crystal	symmetry	functional	result
KEuPO4	Pnma	r2SCAN	nearest-neighbour bond length d(P–O) 1.54 Å; nearest-neighbour bond length d(Eu–O) 2.56 Å; nearest-neighbour bond length d(K–O) 2.65 Å
SrHfCl6	R-3	r²SCAN+rVV10	nearest-neighbour bond length d(Hf–Cl) 2.45 Å; nearest-neighbour bond length d(Sr–Cl) 2.90 Å
CaGeF6	Fm-3m	r2SCAN	nearest-neighbour bond length d(Ge–F) 1.80 Å; nearest-neighbour bond length d(Ca–F) 2.24 Å
Au12Zn3In	P4/mmm	r2SCAN	nearest-neighbour bond length d(Au–Zn) 2.84 Å; nearest-neighbour spacing d(Au–Au) 2.85 Å; nearest-neighbour bond length d(Au–In) 2.91 Å
Sr6Pd5O15	C2	r2SCAN	nearest-neighbour bond length d(Pd–O) 1.94 Å; nearest-neighbour bond length d(Sr–O) 2.42 Å
ScPd3Al2	P4/mmm	r2SCAN	nearest-neighbour bond length d(Pd–Al) 2.60 Å; nearest-neighbour bond length d(Sc–Pd) 2.90 Å
MnS3O9	Cc	r²SCAN+U	nearest-neighbour bond length d(S–O) 1.42 Å; nearest-neighbour bond length d(Mn–O) 2.11 Å
NiIrCuGa	Pmmm	r2SCAN	nearest-neighbour bond length d(Ir–Ga) 2.56 Å; nearest-neighbour bond length d(Ni–Cu) 2.56 Å
Ba3Ag4Al7	C2/m	r2SCAN	nearest-neighbour spacing d(Al–Al) 2.62 Å; nearest-neighbour bond length d(Ag–Al) 2.65 Å; nearest-neighbour bond length d(Ba–Al) 3.38 Å; nearest-neighbour bond length d(Ba–Ag) 3.39 Å
La2Pd5Pt	Pbam	r2SCAN	nearest-neighbour bond length d(La–Pd) 2.97 Å; nearest-neighbour spacing d(Pd–Pd) 2.97 Å; nearest-neighbour bond length d(Pd–Pt) 2.97 Å
Rb3Cd2NiCl9	P-3m1	r²SCAN+U+rVV10	nearest-neighbour bond length d(Ni–Cl) 2.41 Å; nearest-neighbour bond length d(Cd–Cl) 2.58 Å; nearest-neighbour bond length d(Rb–Cl) 3.57 Å
Sr2Zn2Ga	C2/c	r2SCAN	nearest-neighbour bond length d(Zn–Ga) 2.69 Å; nearest-neighbour bond length d(Sr–Zn) 3.20 Å
Au2Zn2In	I4/mmm	r2SCAN	nearest-neighbour spacing d(Zn–Zn) 2.64 Å; nearest-neighbour bond length d(Au–Zn) 2.65 Å; nearest-neighbour bond length d(Au–In) 3.00 Å
C4H4BrN2O3Rb	P21/c	r²SCAN+rVV10	nearest-neighbour bond length d(N–H) 1.03 Å; nearest-neighbour bond length d(C–H) 1.09 Å; nearest-neighbour bond length d(C–O) 1.22 Å; nearest-neighbour bond length d(H–Br) 2.24 Å; nearest-neighbour bond length d(Rb–O) 2.91 Å
LuZn3	Pnma	r2SCAN	nearest-neighbour spacing d(Zn–Zn) 2.53 Å; nearest-neighbour bond length d(Lu–Zn) 2.91 Å
Ti6Ga3Al	P21/m	r2SCAN	nearest-neighbour bond length d(Ti–Ga) 2.63 Å; nearest-neighbour spacing d(Ti–Ti) 2.67 Å; nearest-neighbour bond length d(Ti–Al) 2.68 Å
CePuVN4	P-1	r2SCAN	nearest-neighbour bond length d(V–N) 1.76 Å; nearest-neighbour bond length d(Pu–N) 2.17 Å; nearest-neighbour bond length d(Ce–N) 2.21 Å
MnIn2Zr2S6	C2/m	r2SCAN	nearest-neighbour bond length d(Mn–S) 2.57 Å; nearest-neighbour bond length d(Zr–S) 2.57 Å; nearest-neighbour bond length d(In–S) 3.10 Å
Li3LaPo3	R-3	r²SCAN+rVV10	nearest-neighbour bond length d(Li–Po) 2.86 Å; nearest-neighbour bond length d(La–Po) 3.29 Å
RhSi2	Cmce	r2SCAN	nearest-neighbour spacing d(Si–Si) 2.37 Å; nearest-neighbour bond length d(Rh–Si) 2.43 Å
Nb4Fe5Zn	P4/mmm	r2SCAN	nearest-neighbour bond length d(Fe–Zn) 2.58 Å; nearest-neighbour bond length d(Nb–Fe) 2.60 Å
BaNi3As3	Pm-3n	r2SCAN	nearest-neighbour bond length d(Ni–As) 2.30 Å; nearest-neighbour bond length d(Ba–Ni) 3.63 Å
ZrTi2Cu	Immm	r2SCAN	nearest-neighbour bond length d(Ti–Cu) 2.68 Å; nearest-neighbour bond length d(Zr–Cu) 2.79 Å
ScPt2Zn	I4/mmm	r2SCAN	nearest-neighbour bond length d(Pt–Zn) 2.77 Å; nearest-neighbour bond length d(Sc–Pt) 2.77 Å